First-principles data

intermetallic ZrAl3 (space group #139), D023 structure, in shear on (001) along [110], other stresses relaxed; r2SCAN; shear stress (true) at 19.2% applied shear strain 13.6 GPa; shear stress (true) at 21% applied shear strain 13.4 GPa; shear stress (true) at 24.5% applied shear strain 11.9 GPa
indium phosphide (InP) (space group #216), ordered alloy formed by replacing 1 out of every 8 In atoms with Cd, neutral In7CdP8 cell of symmetry F-43m, in shear on (111) along [11-2], other stresses relaxed; r2SCAN; shear stress (true) at 21% applied shear strain 3.19 GPa; shear stress (true) at 24.5% applied shear strain 3.51 GPa; shear stress (true) at 28% applied shear strain 3.78 GPa; shear stress (true) at 31.5% applied shear strain 4.01 GPa; shear stress (true) at 35% applied shear strain 4.18 GPa; shear stress (true) at 38.5% applied shear strain 4.32 GPa
Ni (space group #225), in shear on (111) along [1-10], other stresses relaxed; r2SCAN; shear stress (true) at 1.4% applied shear strain 1.23 GPa; shear stress (true) at 3.5% applied shear strain 2.94 GPa; shear stress (true) at 7% applied shear strain 5.42 GPa; shear stress (true) at 10.5% applied shear strain 7.05 GPa; shear stress (true) at 12.2% applied shear strain 7.42 GPa; shear stress (true) at 14% applied shear strain 7.46 GPa
intermetallic Ni2Al3 (space group #164), D513 structure, in shear on (10-11) along [-12-10], other stresses relaxed; PBEsol (remark: the indices depend on the axes' setting, which may be turned 180° about c from the usual one); shear stress (true) at 21% applied shear strain 14.9 GPa; shear stress (true) at 24.5% applied shear strain 15.7 GPa; shear stress (true) at 26.4% applied shear strain 15.9 GPa; shear stress (true) at 28% applied shear strain 15.8 GPa; shear stress (true) at 29.8% applied shear strain 15.4 GPa; shear stress (true) at 31.5% applied shear strain 14.6 GPa
indium oxide (In2O3) (space group #206), bixbyite-type structure, in shear on (011) along [100], other stresses relaxed; PBEsol; shear stress (true) at 21% applied shear strain 11.3 GPa; shear stress (true) at 22.8% applied shear strain 11.8 GPa; shear stress (true) at 24.5% applied shear strain 12.1 GPa; shear stress (true) at 26.2% applied shear strain 12.0 GPa; shear stress (true) at 28% applied shear strain 11.6 GPa
intermetallic NiAl3 (space group #62), cementite-type structure, axes c < a < b, in shear on (110) along [001], other stresses relaxed; RPBE; shear stress (true) at 1.4% applied shear strain 1.00 GPa; shear stress (true) at 3.5% applied shear strain 2.45 GPa; shear stress (true) at 7% applied shear strain 4.56 GPa; shear stress (true) at 8.8% applied shear strain 5.40 GPa; shear stress (true) at 10.5% applied shear strain 6.13 GPa; shear stress (true) at 12.2% applied shear strain 6.71 GPa
BAs (space group #216), under a constant hydrostatic pressure of 4 GPa, in shear on (111) along [11-2], other stresses relaxed, stress and strain counted from the hydrostatic state; PBEsol; shear stress (true) at 21% applied shear strain 15.5 GPa; shear stress (true) at 24.5% applied shear strain 16.5 GPa; shear stress (true) at 28% applied shear strain 17.1 GPa; shear stress (true) at 31.5% applied shear strain 17.6 GPa; shear stress (true) at 35% applied shear strain 18.0 GPa; shear stress (true) at 38.5% applied shear strain 18.3 GPa
tungsten sulfide (WS2) (space group #194), 2H polytype, in shear on (0001) along [1-100], other stresses relaxed; r2SCAN+rVV10; shear stress (true) at 5.7% applied shear strain 0.59 GPa; shear stress (true) at 6.1% applied shear strain 0.56 GPa; shear stress (true) at 7% applied shear strain 0.45 GPa
tantalum silicide (TaSi2) (space group #180), C40 structure, in shear on (0001) along [-12-10], other stresses relaxed; RPBE; shear stress (true) at 19.2% applied shear strain 19.4 GPa; shear stress (true) at 21% applied shear strain 19.2 GPa; shear stress (true) at 24.5% applied shear strain 6.43 GPa
Ru (space group #225), in shear on (001) along [100], other stresses relaxed; r2SCAN (remark: past the first instability in r2SCAN); shear stress (true) at 7% applied shear strain 17.7 GPa; shear stress (true) at 10.5% applied shear strain 25.3 GPa; shear stress (true) at 14% applied shear strain 31.4 GPa; shear stress (true) at 17.5% applied shear strain 35.9 GPa; shear stress (true) at 21% applied shear strain 38.2 GPa; shear stress (true) at 21.9% applied shear strain 38.3 GPa
intermetallic NiAl (space group #221), in shear on (110) along [1-10], other stresses relaxed; PBEsol (remark: past the first instability in r2SCAN); shear stress (true) at 49% applied shear strain 19.6 GPa; shear stress (true) at 52.5% applied shear strain 20.3 GPa; shear stress (true) at 54.2% applied shear strain 20.5 GPa; shear stress (true) at 56% applied shear strain 20.3 GPa; shear stress (true) at 59.5% applied shear strain 19.4 GPa
Pd (space group Fm-3m), in shear on (111) along [-1-12], other stresses relaxed; PBEsol; shear stress (true) at 1.4% applied shear strain 0.54 GPa; shear stress (true) at 3.5% applied shear strain 1.46 GPa; shear stress (true) at 7% applied shear strain 3.05 GPa
RuSi (space group Pm-3m), in shear on (112) along [-1-11], other stresses relaxed; PBEsol (remark: past the first instability in r2SCAN); shear stress (true) at 17.5% applied shear strain 18.4 GPa; shear stress (true) at 19.2% applied shear strain 18.5 GPa; shear stress (true) at 21% applied shear strain 18.3 GPa; shear stress (true) at 24.5% applied shear strain 17.8 GPa
molybdenum silicide (Mo3Si) (space group #223), Cr3Si-type structure, in shear on (001) along [010], other stresses relaxed; RPBE; shear stress (true) at 21% applied shear strain 18.3 GPa; shear stress (true) at 24.5% applied shear strain 19.6 GPa; shear stress (true) at 28% applied shear strain 20.6 GPa
tungsten silicide (W5Si3) (space group #140), W5Si3-type structure, in shear on (010) along [001], other stresses relaxed; PBEsol; shear stress (true) at 1.4% applied shear strain 1.54 GPa; shear stress (true) at 3.5% applied shear strain 3.86 GPa; shear stress (true) at 7% applied shear strain 7.65 GPa; shear stress (true) at 10.5% applied shear strain 11.1 GPa; shear stress (true) at 14% applied shear strain 14.1 GPa; shear stress (true) at 17.5% applied shear strain 16.3 GPa
nickel germanide (NiGe) (space group #62), MnP-type structure, axes b < a < c, in shear on (010) along [100], other stresses relaxed; PBEsol; shear stress (true) at 21% applied shear strain 2.75 GPa
BN (space group #186), wurtzite structure, in shear on (0001) along [1-100], other stresses relaxed; RPBE; shear stress (true) at 21% applied shear strain 58.2 GPa; shear stress (true) at 24.5% applied shear strain 63.7 GPa
calcium oxide (CaO) (space group #225), in shear on (001) along [110], other stresses relaxed; r2SCAN; shear stress (true) at 1.4% applied shear strain 1.11 GPa; shear stress (true) at 3.5% applied shear strain 2.77 GPa; shear stress (true) at 7% applied shear strain 5.42 GPa; shear stress (true) at 10.5% applied shear strain 7.85 GPa; shear stress (true) at 14% applied shear strain 9.95 GPa; shear stress (true) at 17.5% applied shear strain 11.6 GPa
Si (space group #227), ordered alloy formed by replacing 1 out of every 16 Si atoms with N, neutral Si15N cell of symmetry R3m, in shear on (111) along [11-2], other stresses relaxed; PBEsol (remark: the cell distorts with no load, and only one orientation of that was followed); shear stress (true) at 1.4% applied shear strain 0.55 GPa; shear stress (true) at 3.5% applied shear strain 1.31 GPa; shear stress (true) at 7% applied shear strain 2.42 GPa; shear stress (true) at 8.8% applied shear strain 2.88 GPa; shear stress (true) at 10.5% applied shear strain 3.26 GPa; shear stress (true) at 11.4% applied shear strain 3.41 GPa
gallium nitride (GaN) (space group #186), ordered alloy formed by replacing 1 out of every 4 Ga atoms with In, wurtzite structure, neutral Ga3InN4 cell of symmetry P3m1, In fills whole (0001) planes, in shear on (10-10) along [-12-10], other stresses relaxed; PBEsol; shear stress (true) at 21% applied shear strain 14.1 GPa; shear stress (true) at 24.5% applied shear strain 14.9 GPa; shear stress (true) at 26.4% applied shear strain 14.9 GPa; shear stress (true) at 28% applied shear strain 14.9 GPa; shear stress (true) at 29.8% applied shear strain 14.6 GPa; shear stress (true) at 31.5% applied shear strain 14.1 GPa
beryllium telluride (BeTe) (space group #216), in shear on (111) along [1-10], other stresses relaxed; r2SCAN; shear stress (true) at 38.5% applied shear strain 7.88 GPa; shear stress (true) at 40.2% applied shear strain 7.61 GPa
barium fluoride (BaF2) (space group #225), fluorite-type structure, in shear on (001) along [100], other stresses relaxed; RPBE; shear stress (true) at 1.4% applied shear strain 0.28 GPa; shear stress (true) at 3.5% applied shear strain 0.68 GPa; shear stress (true) at 7% applied shear strain 1.35 GPa; shear stress (true) at 10.5% applied shear strain 2.02 GPa; shear stress (true) at 14% applied shear strain 2.66 GPa; shear stress (true) at 17.5% applied shear strain 3.26 GPa